- LaMn<sub>2</sub>Ir<sub>3</sub> in #191: r2SCAN magnetization 0.77 T, Fermi-level spin polarization 15 %
- KMnRhCl<sub>6</sub> in #149: r²SCAN+U+rVV10 magnetization 0.25 T
- TaNi<sub>15</sub>Zn<sub>4</sub> in #123: r2SCAN magnetization 0.27 T, Fermi-level spin polarization -60 %
- Li<sub>2</sub>PbNpBr<sub>8</sub> in #2: r²SCAN+rVV10 magnetization 0.093 T
- VNi<sub>2</sub>Ru in #123: r2SCAN magnetization 0.18 T, Fermi-level spin polarization -53 %
- Gd4MgIr in F-43m: r2SCAN magnetization 0.003 T, Fermi-level spin polarization 10 %
- V<sub>5</sub>Te<sub>8</sub> in #12: r²SCAN+rVV10 magnetization 0.33 T, Fermi-level spin polarization 80 %
- AgMn<sub>2</sub>Cl<sub>6</sub> in #162: r²SCAN+U magnetization 0.52 T, Fermi-level spin polarization 100 %
- Rb<sub>2</sub>Pu<sub>2</sub>TiS<sub>6</sub> in #12: r²SCAN+rVV10 magnetization 0.38 T
- RbHg2MnBr8 in P-1: r²SCAN+U+rVV10 magnetization 0.13 T
- Ni4IrPt3 in C2/m: r2SCAN magnetization 0.61 T, Fermi-level spin polarization -51 %
- Ba<sub>4</sub>NiRe<sub>2</sub>O<sub>12</sub> in #166: r²SCAN+U magnetization 0.090 T
- Tl<sub>3</sub>Bi<sub>2</sub>MnSe<sub>6</sub> in #12: r²SCAN+rVV10 magnetization 0.15 T, Fermi-level spin polarization 84 %
- LaRhBi<sub>2</sub> in #129: r²SCAN+rVV10 magnetization 0.047 T, Fermi-level spin polarization 7 %
- Fe<sub>2</sub>RhPt<sub>8</sub> in #12: r2SCAN magnetization 0.73 T, Fermi-level spin polarization -18 %
- Zr<sub>11</sub>Pt<sub>4</sub>Zn<sub>9</sub> in #65: r2SCAN magnetization 0.029 T, Fermi-level spin polarization -14 %
- La3CuGe in C2/m: r2SCAN magnetization 0.10 T, Fermi-level spin polarization 11 %
- Rb2CuBrCl3 in Aea2: r²SCAN+U+rVV10 magnetization 0.058 T
- Ba6Rh2Te in P-31m: r2SCAN magnetization 0.017 T, Fermi-level spin polarization 0.0 %
- NbNi<sub>4</sub>Zn in #216: r2SCAN magnetization 0.073 T, Fermi-level spin polarization 28 %
- Na2SrUS4 in I-4m2: r2SCAN magnetization 0.12 T
- LiAgUCl<sub>6</sub> in #163: r²SCAN+U magnetization 0.10 T
- Ti<sub>3</sub>Al<sub>5</sub> in #65: r2SCAN magnetization 0.074 T, Fermi-level spin polarization -29 %
- VNi<sub>5</sub>Rh<sub>2</sub> in #55: r2SCAN magnetization 0.40 T, Fermi-level spin polarization -56 %
- Ca<sub>2</sub>LaCo<sub>4</sub>Ga<sub>2</sub> in #12: r2SCAN magnetization 0.32 T, Fermi-level spin polarization 9 %
- SrMnNpO<sub>5</sub> in #2: r²SCAN+U magnetization 0.57 T
- CoPd in #65: r2SCAN magnetization 1.07 T, Fermi-level spin polarization -74 %; vs experimental value: CoPd (Fm-3m): saturation moment per atom 1.16 μB (extrapolated to 0 K and infinite field, magnetic induction)
- TiV<sub>5</sub>Mo<sub>4</sub> in #123: r2SCAN magnetization 0.15 T, Fermi-level spin polarization -18 %
- Ti2Te3 in P-31c: r²SCAN+rVV10 magnetization 0.080 T, Fermi-level spin polarization 4 %
- La<sub>2</sub>EuB<sub>2</sub>N<sub>4</sub> in #71: r2SCAN magnetization 0.61 T, Fermi-level spin polarization 75 %
- Na<sub>2</sub>TlTiBr<sub>6</sub> in #1: r²SCAN+U+rVV10 magnetization 0.038 T
- Tl3CrSb2Se6 in C2/m: r²SCAN+rVV10 magnetization 0.11 T